{"formula": "alpha-cristobalite SiO2 (101) surface carrying 4.9 × 10¹⁴ single silanols/cm²", "case": "band of the Si-O stretch of OH bonded to Si (mixed with the motion of the slab's own bonds; the lower in wavenumber of 2 such; 2 modes per cell) at the reacting site after the step O-SiMe3* + SiCl4 → O-SiCl3* + SiMe3Cl (earlier: SiMe3(NMe2) binds at O-H and loses NMe2 as HNMe2), 1.6 nm² cell", "xc": "rev-vdW-DF2", "remark": "not checked against measurements; the product may have lower forms", "infrared intensity per cell for polarization perpendicular to the surface [km/mol]": 33}